First-principles data

formula & space group & case & functional & remark & change in the work function from the clean surface's [eV] \\
\hline
nickel & Fm3̄m & atomic oxygen adsorbed on the (111) surface, stepped (557) face without reconstruction, close-packed A ledges with square microfacets, 12.0 Å terrace width, one O adatom per 7.3 Å of ledge, occupying an fcc hollow midway between ledges and binding 3 terrace Ni atoms & DFT-PBEsol & converged only to about 0.04 eV & 0.12 \\
molybdenum & Im3̄m & solute element Ru at the (110)-oriented free surface, substitutional Ru on a top-layer Mo site at the step foot of unreconstructed vicinal (5 4 1̄), 11.5 Å wide terraces, one Ru every 8.1 Å along the [11̄1] step direction & DFT-PBEsol & converged only to about 0.04 eV & 0.00 \\
copper & Fm3̄m & solute element Al at the (111)-oriented free surface, substitutional Al on a first-layer Cu site at the base of the {100}-microfaceted (A) step of unreconstructed (557), terrace width 12.4 Å, Al spacing 7.6 Å along the step & DFT-PBEsol & converged only to about 0.04 eV & 0.03 \\
ruthenium metal & P6₃/mmc & atomic fluorine adsorbed on the (0001) surface, F in a mid-terrace hcp site, bound to 3 terrace Ru atoms, one F per 8.1 Å of step, close-packed A step (square microfacet), unreconstructed vicinal (011̄9) surface, alternating A and B steps, mean terrace width 10.5 Å & DFT-PBEsol & converged only to about 0.04 eV & 0.06 \\